We ran rev-vdW-DF2 on the band of the Si-O stretch of OH bonded to Si (mixed with the bend of OH bonded to Si; motion of the slab's own bonds; 10 modes per cell) at the reacting site before the step O-H* + MoOCl4 → O-MoOCl3* + HCl on alpha-cristobalite SiO2 (101) surface carrying 4.9 × 10¹⁴ single silanols/cm² (1.6 nm² cell) and found that its mean internuclear distance r of the bonds taking part in the stretch is 1.645 Å.